Simulation summary

r2SCAN ΔSCF on r2SCAN+rVV10 geometries gives an F atom (bonded to Si of the surface) of reacted hexafluorobutadiene (split into C5H3F5 (with CH3 from the slab, with no bond to the surface) and F (on Si)) on CH3-terminated amorphous SiO2 (4.1 Si-CH3 nm⁻²) (adsorbed at an areal density of 0.69/nm²) (remark: not checked against measurements; one small patch, and a learned potential made the glass; other products may be lower) a F 1s core-level shift relative to F bonded to C in gas-phase C4F6 (heavy-atom neighbor at 1.35 Å) of -1.36 eV, an initial-state part of the F 1s shift (relative to F bonded to C in gaseous C4F6, 1.35 Å from its heavy neighbour) of -1.01 eV and a final-state (screening) part of the F 1s shift (relative to F bonded to C in gaseous C4F6, 1.35 Å from its heavy neighbour) of -0.35 eV.
PBEsol ΔSCF on r2SCAN+rVV10 geometries predicts that an F atom (in F4W; bonded to W, and to Al of the surface) of reacted WF6 (split into F4W (on Al and O) and 2 × F (on Al)) on bare α-Al2O3(0001) (coverage 0.73 per nm²) (remark: not checked against measurements; other products may be lower) has a F 1s binding energy shift relative to F bonded to W in gas-phase WF6 of -1.99 eV.